DFT results

tetragonal Au2RhSc (P4/mmm) | mBEEF | density of electronic states g(E) within roughly 0.2 eV on either side of the Fermi level 0.153 states/eV per atom